Simulation summary

Crystal & Case & observed & Method & K_0 [GPa] \\
\hline
3C-silicon carbide & -1.2% (001) biaxial strain & unstrained SiC (β (3C), F-43m): bulk modulus = 225 GPa (298 K, from elastic constants) & GGA-PBEsol & 236 \\